DFT results

With rev-vdW-DF2//r2SCAN+rVV10, we obtain for the reaction Sc* + 3 F* + 3 H2O(g) → Sc vacancy + Sc(OH)3(g) + 3 HF(g) at a top Sc atom (originally bonded to 5 F) on ScF₃(100), fivefold site (surface unit cell of 1.62 nm²) (remark: r2SCAN+rVV10 missed its lab check on which materials etch; includes a rearrangement of the surface; the vacancy's form may be peculiar to r2SCAN+rVV10) an energy change of the overall reaction per etched atom of 6.89 eV.
Calculations on a Mg substitutional on Hf paired with an interstitial Li atom (Mg_Hf–Liᵢ) in monoclinic hafnium oxide (defect charge of -1) with r2SCAN meta-GGA (remark: such values missed their lab check) yield an initial-state O 1s BE shift vs. pristine bulk (one atom, 2.9 Å from defect center) of 0.00 eV, an initial-state O 1s BE shift vs. pristine bulk (one atom, 3.0 Å from defect center) of -0.07 eV, an initial-state O 1s BE shift vs. pristine bulk (one atom, 3.1 Å from defect center) of -0.65 eV and an initial-state O 1s BE shift vs. pristine bulk (one atom, 3.8 Å from defect center) of -0.16 eV.
With ωB97M-V//r2SCAN+rVV10, we obtain for the reaction Sn* + 4 F* + 3 CH3OH(g) → Sn vacancy + SnF(OCH3)3(g) + 3 HF(g) at a top Sn atom (originally bonded to 6 F) on SnF₄(001) surface (surface unit cell of 1.65 nm²) (remark: r2SCAN+rVV10 missed its lab check on which materials etch) an energy change of the overall reaction per etched atom of 5.09 eV.
With r2SCAN on PBEsol geometries, we obtain for Pd randomly substituted for Ir in iridium (#225) (concentration of 2.9 per 100 host sites) an electronic density of states at the Fermi energy, N(EF) of 0.86 states/(eV atom).
With GGA-PBEsol, we obtain for silicon as a solute on the (111) face of cobalt (#225) (substitutional Si in the Co edge row of a close-packed step (type B, triangular microfacet), Si–Si spacing 7.3 Å along the step, unreconstructed vicinal (332) with 11.3 Å terraces) a vertical distance above the unrelaxed step edge of -0.10 Å, a signed horizontal distance from the ideal, unrelaxed step edge (downhill positive) of -0.10 Å and a minimum Si-Co distance of 2.37 Å.
With r2SCAN+rVV10, we obtain for the GaAs(110) surface carrying 8.9 adsorbed hydrogen atoms per nm², with no adsorbates beforehand (surface unit cell of 1.35 nm²) a pre-modification mean Bader charge of surface As that becomes bonded to 1 added H of -0.63 e, a mean Bader charge of surface As bonded to 1 added H, after modification of -0.32 e, a dbb(As–Ga), mean over intact back bonds, before modification, surface As bonded to 1 added H of 2.435 Å and a mean interatomic distance along intact As–Ga back bonds in the modified surface, for surface As binding 1 added H of 2.450 Å.
Calculations on the band of the C-C stretch of CH bonded to two C and Hf (mixed with the bend of CH bonded to two C and Hf; C-C stretch of CH3 bonded to C; the higher in wavenumber of 2 such; one mode per cell) at the reacting site after the step O-H* + Hf(MeCp)2Me(OMe) → O-Hf(MeCp)Me(OMe)* + MeCpH on hydroxylated α-cristobalite SiO₂(101) (single silanols, 4.9 OH/nm²) (1.6 nm² supercell) with GGA-PBEsol (remark: such values missed their lab check in r2SCAN+rVV10; the product may have lower forms) yield a harmonic vibrational frequency of 1494 cm-1.
Calculations on the reaction ZrH2* + F* + H2(g) → ZrH3* + HF(g) at a top Zr atom (originally bonded to 6 F) on amorphous-phase ZrF₄ (surface unit cell of 1.39 nm²) with r2SCAN+rVV10 (remark: not checked against measurements; one site of one small amorphous model) yield a reaction energy ΔE for taking up the ligand of 1.97 eV.